DFT results

Calculations on Li2CrVS4 in C2/m with DFT (r2SCAN) yield a mean combined spin moment of each Cr atom and the polarization it induces of 3 Bohr magnetons and a mean combined spin moment of each V atom and the polarization it induces of 2 Bohr magnetons.

Calculations on orthorhombic KBeCrS3 in Cmcm with DFT (r2SCAN) yield a mean combined spin moment of each Cr atom and the polarization it induces of 3 Bohr magnetons.

Calculations on cubic Zr12Co6Sb in Im-3 with DFT (r2SCAN) yield a mean combined spin moment of each Zr atom and the polarization it induces of 0.13 Bohr magnetons.

Calculations on 6H-perovskite Ba3BiRu2O9 with DFT (r2SCAN) yield a mean combined spin moment of each Ru atom and the polarization it induces of 2.5 Bohr magnetons.

With r2SCAN+rVV10, we obtain for monoclinic CsCrP2SeS6 in C2 a mean combined spin moment of each Cr atom and the polarization it induces of 3 Bohr magnetons.

Calculations on rhombohedral Sr2ZnRhO6 in R-3 with DFT (r2SCAN) yield a mean combined spin moment of each Rh atom and the polarization it induces of 2.89 Bohr magnetons.

Calculations on orthorhombic TiTaCo in Fmmm with DFT (r2SCAN) yield a mean combined spin moment of each Ti atom and the polarization it induces of 0.20 Bohr magnetons.

With DFT (r2SCAN), we obtain for tetragonal BaScGe in P4/nmm a mean combined spin moment of each Sc atom and the polarization it induces of 0.85 Bohr magnetons.

Calculations on orthorhombic CuCr2WO8 in Cmmm with DFT (r2SCAN) yield a mean combined spin moment of each Cr atom and the polarization it induces of 1.5 Bohr magnetons.

Calculations on monoclinic EuTiSiO5 in C2/c with r2SCAN+U yield a mean combined spin moment of each Eu atom and the polarization it induces of 7 Bohr magnetons.

Calculations on orthorhombic K3FeAs2 in Ibam with DFT (r2SCAN) yield a mean combined spin moment of each Fe atom and the polarization it induces of 4.3 Bohr magnetons.

With DFT (r2SCAN), we obtain for trigonal YCr2O6 in P-31m a mean combined spin moment of each Cr atom and the polarization it induces of 1.49 Bohr magnetons.